Simulation summary

compound  symmetry  system  theory  remark  result
oxygen vacancy in amorphous indium–gallium oxide (In:Ga atomic ratio 1:5)  -  180-atom sample no. 6, Fermi level at the conduction band minimum, against ½O2  DFT-HSE06  a learned potential made the glass; not checked against measurements  formation energy at the most stable site in charge state 0 2.33 eV
gaseous AuMe3(PMe3)  -  name: trimethyl(trimethylphosphine)gold  ωB97X-D3(BJ)  -  E_ZPE 6.148 eV
electron-impact fragmentation of BH2(CO) gas into the cation BH(CO)⁺ and the atomic anion H⁻  -  -  ωB97M-V//ωB97X-D3(BJ)  not checked against measurements  reaction threshold energy from thermochemistry at 0 K 12.26 eV
SiH3F(a) → SiH2F(a) + H(a) on NiSi(111)-Ni/Si  -  -  harmonic transition-state theory on optB88-vdW//rev-vdW-DF2  the same calculation in rev-vdW-DF2 missed its lab check on barriers; no saddle was found on the path  log10 of the forward rate constant in s⁻¹ at 200 °C 10.3; log10 of the forward rate constant in s⁻¹ at 300 °C 10.7; log10 of the forward rate constant in s⁻¹ at 400 °C 11.1; log10(k_rev/s⁻¹) at 300 °C, per site at unit coverages 1.5; log10 of the reactive sticking probability at 300 °C -1.4
the gas-phase silylation Ti(CH3)Cl3 + Si2H6 → Ti(SiH3)Cl3 + SiH3CH3  -  -  ωB97X-D3(BJ)  -  r_Ti–Si (new bond in product 1) 2.51 angstrom; Mayer bond order of the new Ti-Si bond in the first product 0.97; Hirshfeld charge q(Ti) in the first product 0.35 e; newly formed Si–C bond distance in product 2 1.87 angstrom; Mayer's bond order for the new silicon-carbon bond in the second-listed product 1.10; Hirshfeld partial charge q(Si) in the second product 0.31 e
5-layer stack of MoS2 in AbA CaC AbA BaB AcA stacking  -  sites lettered from the bottom, anions in capitals  HSE06 on r²SCAN+rVV10 geometries  not checked against measurements  atom-averaged electrostatic potential of layer 2 minus that of layer 1 (counting from the bottom) 56.4 mV; atom-averaged electrostatic potential of layer 3 minus that of layer 2 (counting from the bottom) -51.1 mV; atom-averaged electrostatic potential of layer 4 minus that of layer 3 (counting from the bottom) -1.0 mV; atom-averaged electrostatic potential of layer 5 minus that of layer 4 (counting from the bottom) -56.2 mV
the reaction CH3CH(CH3)N* → CH3C(CH3)N* + H* on Al-terminated θ-CuAl2(001)  -  -  RPBE//rev-vdW-DF2  not checked against measurements  surface reaction energy ΔE, each adsorbate in its own cell 0.93 eV
near-interface oxygen vacancy in a-Al2O3/a-InGaZnO4  -  0.7 Å into the amorphous InGaZnO4 from interface 2, at a site bonded to 1 Al + 1 Ga + 1 In  DFT-r2SCAN  one site in one model; one charge is only metastable; the glass itself may hold the carrier; not converged with the cell's size; a lower structure may be missing; the same calculation in HSE06 missed its lab check  trap energy E_T − E_V for the +2/0 transition, with respect to the a-InGaZnO4 valence band 2.09 eV
thermal atomic layer deposition of Ru on Ru(0001) using RuH2(PF3)4, CH3CH2I and H2, pulsed in that order  -  doses: 10 Pa for 2 s then 100 Pa for 10 s then 100 Pa for 10 s, with 5 s purges  a mean-field microkinetic model on r²SCAN+rVV10//rev-vdW-DF2 (worse than guessing on published processes)  this model missed its lab check; unlimited, CVD-like growth from an endless supply of gas; the precursor alone deposits more if its residues can form a compound  net Ru deposition per ALD cycle at 300 °C 0.31 atoms/nm²; net Ru deposition per ALD cycle at 400 °C 0.38 atoms/nm²
hydroxylated monoclinic HfO2(-111), with 2.3 terminal OH and 2.3 bridging OH per nm²  -  band of the bend of OH bonded to two Hf (mixed with the Hf-O stretch of OH bonded to two Hf; the 4th highest in wavenumber of 5 such; one mode per cell) at the reacting site before the step O-H* + O-HfCl3* → (O)2HfCl2* + HCl (earlier: HfCl4 binds at O-H and loses Cl as HCl), 1.3 nm² cell  r²SCAN+rVV10  not checked against measurements; less sure, as it couples to atoms that were held  out-of-plane IR intensity per cell 0.2 km/mol
amorphous InGaZnO4 (cooled at 270 K/ps)  -  O atom (bonded to 2 In and 2 Zn; 2.96 Å from the defect) at interstitial H (charge +1; as a hydroxyl; nearest metals Zn at 2.4 Å, Zn at 2.5 Å, Zn at 2.6 Å, Ga at 2.6 Å and In at 2.6 Å)  DFT-r2SCAN  not checked against measurements; a learned potential made the glass; without the cell's charged background, about 0.2 eV higher per unit of positive charge; with the core hole its sign may differ  initial-state O 1s binding energy relative to the average for oxygen in the defect-free film -0.12 eV; initial-state oxygen 1s core-electron binding energy minus that of the same atom without the defect 0.15 eV
parallel bilayer of SnS2 on H-MoTe2 in AbA BcA stacking  -  sites lettered from the bottom, anions in capitals, strained to a common lattice  HSE06 on r²SCAN+rVV10 geometries  not checked against measurements  VBM energy at K with the top-side vacuum level set to zero -5.402 eV; proportion of the valence-band-edge state localised in layer 1 from the bottom 100 %; proportion of the valence-band-edge state localised in layer 2 from the bottom 0.00 %; M-valley conduction band edge E_c relative to the vacuum level on the upper side -4.807 eV; layer 1 contribution to the CBM (layers counted from the bottom) 6 %; layer 2 contribution to the CBM (layers counted from the bottom) 94 %
solid Mo(C9H14Si)2 (C9H14Si has SMILES C[Si](C)(C)c1ccccc1)  -  molecular crystal, space group P212121, 4 formula units per primitive cell, hypothetical packing copied from the Cr analogue  rev-vdW-DF2  -  average Mo–C bond length 2.288 angstrom; nearest C–H distance between neighboring molecules 2.56 angstrom; closest intermolecular C···C contact 3.40 angstrom; closest intermolecular H···H contact 2.30 angstrom
SiO2/4H-SiC structure with polar interfaces  -  added Si atom (bonded to 4 Si at 2.17 to 2.24 Å; 1.1 Å into the 4H-SiC from the interface at the Si face (0001) of 4H-SiC) at Si on C's site (charge 0; 1.1 Å into the 4H-SiC from the interface at the Si face (0001) of 4H-SiC) in a stack  PBEsol ΔSCF on HSE06 geometries  atoms' shifts narrowly missed their lab check; one small model of the interface; the frozen core made Si's shifts 12% too large in test molecules  Si 2p core-level shift (CLS) referenced to the average binding energy inside the 4H-SiC with the defect absent -2.51 eV; ΔE_init(Si 2p) relative to the mean binding energy inside defect-free 4H-SiC -2.36 eV; Si 2p CLS, final-state part (ref. mean line inside defect-free 4H-SiC) -0.15 eV
charge-compensated Ga-doped tetragonal Hf0.5Zr0.5O2 (P42/nmc) with Ga on 6.25% of cation sites and vacancies on 1.56% of O sites  -  clamped to the polar phase's (001) plane at +1% biaxial strain, in its own lowest orientation, one quasi-random Hf15Zr15Ga2O63 cell  r²SCAN+rVV10  not checked against measurements; the tetragonal cell is distorted, and is tetragonal only on average; the atoms moved further after the cell was relaxed, which leaves some stress  average high-frequency dielectric constant ε_∞ 4.77
the aqueous cleavage of the Si-Ge bond of SiH2(OH)-Ge(GeH3)3 (a cluster model of SiGe) by F⁻  -  3 further explicit waters, etchant at 1 mol/L, associative path  ωB97M-V/SMD//B3LYP-D4  this method missed its lab check  product complex (PC) electronic energy relative to infinitely separated reactants -104.1 kJ/mol
amorphous indium gallium zinc oxide with an atomic ratio of In:Ga:Zn = 1:1:4  -  O atom (neighbours Zn at 1.95 Å (which has 4 O), Zn at 1.97 Å (3 O), Zn at 2.00 Å (4 O), In at 2.30 Å (5 O); 1.88 Å from the defect) at an O vacancy (charge +2; the missing O was bonded to 1 In and 3 Zn; nearest metals In at 2.0 Å, Zn at 2.4 Å, Zn at 2.4 Å, Zn at 2.5 Å and Zn at 3.1 Å)  r²SCAN ΔSCF  not checked against measurements; a learned potential made the glass; without the cell's charged background, about 0.2 eV higher per unit of positive charge  O 1s BE shift vs. mean O BE of the defect-free film 0.58 eV
corundum (aluminum(III) oxide)  -  C(Al)-O(i) associate, charge +2, spin 1/2, about C1 symmetry, nucleus: Al with 6 O at 1.82 to 2.00 Å, 1.92 Å from the atom with the most spin  PBEsol on HSE06 geometries  the sign means little, as η is near 1  ²⁷Al nuclear quadrupole coupling constant (NQCC) -4.03 MHz
pristine Cu(111)  -  reaction [CH3S]* + Hf(NMe2)4 → NMe2* + [CH3S]Hf(NMe2)3 (Hf(NMe2)4 = tetrakis(dimethylamido)hafnium) at a full inhibitor layer of methanethiol (bound by MeSH → CH3S* + ½ H2; 6.1 per nm²), 1.48 nm² cell, gas at 10 Pa  transition-state theory on r²SCAN+rVV10  not checked against measurements; a lower path may exist; an unconfirmed saddle; the separated products may be too high; with estimated vibrations  log₁₀ of the net reaction rate per surface site (s⁻¹) at 150 °C, side reactions ignored -24.8; log₁₀ of the net reaction rate per surface site (s⁻¹) at 250 °C, side reactions ignored -21.1; log₁₀ of the net reaction rate per surface site (s⁻¹) at 350 °C, side reactions ignored -18.5
Ge4Lu3  Cmcm, No. 63  r2SCAN structure, axes a < b < c  PBEsol + Boltzmann transport with a constant relaxation time  the same calculation in r2SCAN missed its lab check on Hall coefficients for a constant mean free path  ordinary Hall effect (OHE) coefficient in a weak a-axis magnetic field at 295 K (negative for electrons) 5.18 ×10⁻¹⁰ m³/C; ordinary R_H at 295 K (H ∥ b, low-field limit, negative if electron-like) 9.43 ×10⁻¹⁰ m³/C; low-field ordinary R_H (295 K, H ∥ c) 8.49 ×10⁻¹⁰ m³/C; ordinary Hall effect (OHE) coefficient averaged over orientations at 295 K (weak field, negative for electrons) 7.70 ×10⁻¹⁰ m³/C
the gas-phase reaction Mo2O4I4 → 2 MoO2I2  -  -  ωB97M(2)//PBE0-D3(BJ)  not checked against measurements  ΔH_298 of dissociation 29.6 kJ/mol
Rh  Fm-3m  Ar migration by the interstitial mechanism  r²SCAN+rVV10 + harmonic transition-state theory on rescaled r²SCAN geometries and vibrations  not checked against measurements; the small cell strains the interstitial, raising its energy; the small cell strains the saddle, raising its energy; most of the impurity would be trapped at vacancies, so a measured diffusivity would be lower  log10 of the diffusion coefficient in m²/s at 100 °C -15.1; log10 of the diffusion coefficient in m²/s at 400 °C -11.3; log10 of the diffusion coefficient in m²/s at 800 °C -9.5; activation energy for diffusion from the Arrhenius slope at 400 °C 0.65 eV; common logarithm of the diffusion frequency factor D₀ in m²/s at 400 °C -6.4
amorphous SiO2 surface bearing 4.1 OH groups per nm²  -  reaction Ru(tmm)(CO)3 → Ru(tmm)(CO)2* + CO (Ru(tmm)(CO)3 = tricarbonyl(trimethylenemethane)ruthenium) at a full inhibitor layer of HCOOH (bound by HCOOH + OH* → CHO2* + H2O; 4.1 per nm²), less one molecule per cell,, 1.45 nm² cell, gas at 10 Pa  transition-state theory on rev-vdW-DF2//r²SCAN+rVV10  not checked against measurements; one patch of a glass that a learned potential made; the slab has a lower form; with estimated vibrations  log10 k_fwd (k_fwd in s⁻¹, adsorbed reactant) at 250 °C -5.7
CH2NH(a) → CH2(a) + NH(a) on the nickel (111) surface  -  -  harmonic transition-state theory on optB88-vdW//rev-vdW-DF2  the same calculation in rev-vdW-DF2 missed its lab check on barriers  log10 of the forward rate constant in s⁻¹ at 200 °C 5.2; log10 of the forward rate constant in s⁻¹ at 300 °C 6.6; log10 of the forward rate constant in s⁻¹ at 400 °C 7.6; log10(k_rev/s⁻¹) at 300 °C, per site at unit coverages 1.6; log10 of the reactive sticking probability at 300 °C -0.5